B substituting for Si complexed with Al substituting for Si (B_{Si}–Al_{Si}) in zinc-blende carborundum (3C polytype, charge -1, spin 1/2, about Cs symmetry, nucleus: C with 1 B at 1.86 Å and 3 Si at 1.88 to 1.89 Å, 2.74 Å from the atom with the most spin) was studied in DD-PBE0 on HSE06 geometries, where its isotropic ¹³C hyperfine coupling constant equals 51.6 MHz, its b(¹³C) (where A∥ = a + 2b) equals 14.8 MHz and its ∫(ρ↑ − ρ↓) dV over the atom's Voronoi cell equals 0.147 electrons.
Substitutional Se (Se_{C}) in cubic diamond (carbon) (charge -1, spin 1/2, about Cs symmetry, nucleus: C with 4 C at 1.52 to 1.56 Å, 2.54 Å from the atom with the most spin) was studied in DD-PBE0 on HSE06 geometries (remark: this charge is never the stable one; probably depends on the cell's size), where its isotropic ¹³C hyperfine coupling constant equals 38.5 MHz, its b(¹³C) (where A∥ = a + 2b) equals 0.57 MHz and its ∫(ρ↑ − ρ↓) dV over the atom's Voronoi cell equals 0.013 electrons.